## non-crystalline Ga-Zn oxide of metal composition Ga:Zn = 2:1, O atom (bonded to 2 Ga and 1 Zn; 3.45 Å from the defect) at an O vacancy (charge 0; the missing O was bonded to 2 Ga and 1 Zn; nearest metals Ga at 1.4 Å, Zn at 1.7 Å, Ga at 1.8 Å, Zn at 3.3 Å and Ga at 3.5 Å)
HSE06 on r2SCAN geometries results
remark: such values missed their lab check; a learned potential made the glass
oxygen-17 quadrupolar coupling C_Q: 5.68 MHz